Calculated properties

[a mean-field microkinetic model on optB88-vdW//rev-vdW-DF2 (worse than guessing on published processes)] MoCl4/HCOOH thermal ALD process for Mo on Mo(111), doses: 10 Pa for 2 s then 100 Pa for 10 s, with 5 s purges (remark: this model missed its lab check; saturation is unsure, as dense layers rebuild the surface; no growth of Mo, with solid MoCl2 favoured; that may be false, as this functional puts deposition too far uphill): net Mo growth per cycle (100 °C) = 0.00 atoms/nm²
[a mean-field microkinetic model on rev-vdW-DF2 (worse than guessing on published processes)] thermal ABC-type ALD of Mo5Si3 (A = MoF5, B = SiCl4, C = H2) on Si-terminated Mo5Si3(110), doses: 10 Pa for 2 s then 100 Pa for 10 s then 100 Pa for 10 s, with 5 s purges (remark: this model missed its lab check; growth from the precursor alone may be false; saturation is unsure, as dense layers rebuild the surface; self-limited growth, off the film's composition): net Mo growth per cycle (400 °C) = 0.21 atoms/nm², net Si growth per cycle (400 °C) = 0.00 atoms/nm²
[a mean-field microkinetic model on optB88-vdW//rev-vdW-DF2 (worse than guessing on published processes)] thermal ALD of MoSi2 on Mo/Si-terminated tetragonal MoSi2(110) from MoCl5, then Si2Cl6, then H2, doses: 10 Pa for 2 s then 100 Pa for 10 s then 100 Pa for 10 s, with 5 s purges (remark: this model missed its lab check; some by-products' volatility is assumed; self-limited growth; the amount may depend on the film's assumed reach): net Mo growth per cycle (300 °C) = 0.25 atoms/nm², net Si growth per cycle (300 °C) = 0.50 atoms/nm², net Mo growth per cycle (400 °C) = 5.8 atoms/nm², net Si growth per cycle (400 °C) = 12 atoms/nm²